HfZr2NbO8 (space group Pmm2), +1.5% uniaxial strain along [100] by DFT (PBE) => energy relative to the unstrained structure 1.776 meV atom⁻¹, tension-positive uniaxial stress 3.360 GPa
CdSeMoO6, sheet, +1.5% biaxial strain in its plane by DFT-LDA => energy relative to the unstrained structure 2.903 meV atom⁻¹, average in-plane stress (tensile positive) 2.008 N/m
tetragonal ordered Cd0.2Mg0.8O (space group I-4m2, No. 119), (001) biaxial strain, ε = -0.8% by PET-OMat-S (machine-learned potential) => energy relative to the unstrained structure 0.532 meV atom⁻¹, mean in-plane stress σ∥ (positive = tensile) -0.816 GPa
ScBa2NbO6 (space group P4/mmm), +1.6% biaxial strain in the (001) plane, other dimensions held by r2SCAN meta-GGA => energy relative to the unstrained structure 7.942 meV atom⁻¹, mean in-plane stress σ∥ (positive = tensile) 5.833 GPa